RuK₂Cl₃Br₃ (space group R3m, no. 160) by DFT (LDA) → net moment 0.22 μB/atom
B2 PtAl (space group Pm$\bar{3}$m) by DFT (PBE) → density of states within about 0.2 eV of the Fermi level 0.328 states/eV per atom, mean Fermi velocity 10.28 10⁵ m/s
InGaSb$_2$ (space group P4/mmm) by PW91 → density of states within about 0.2 eV of the Fermi level 0.506 states/eV per atom, mean Fermi velocity 9.195 10⁵ m/s
HgZnTe$_2$ (space group P3m1) by DFT (PBE) → energy of formation -0.28 eV/atom
Zr3GeSn2 (space group Cm) by DFT (LDA) → volume 20.8 Å³/atom
Al8P7As (space group Pmm2) by DFT (PBE) → volume 21.2 Å³/atom
TlI, sheet by DFT (PBE) → ionization energy 5.06 eV
MoSb (space group P$\bar{6}$m2) by DFT (PBEsol) → density 9.386 g/cm³, mean distance to the nearest neighbour 2.710 Å, lattice constant a 3.525 Å, lattice constant c 3.580 Å, mean distance from the Sb site to its 6 nearest neighbours 2.710 Å
ScCu$_2$InO$_4$ (space group P$\bar{3}$m1) by DFT (PBEsol) → energy of formation -1.81 eV/atom
SrAl$_2$ZrO$_6$ (space group R32) by DFT (r2SCAN) → volume 10.2 Å³/atom
W$_3$Mo$_2$N$_5$ (space group P$\bar{6}$m2), uniaxial [11$\bar{2}$0] strain of +0.8% by DFT (PBEsol) → volume 10.1 Å³/atom
potassium aluminum tetrafluoride (KAlF$_4$) (space group I$\bar{4}$m2) by r2SCAN+D4 → mean electronic relative permittivity 1.770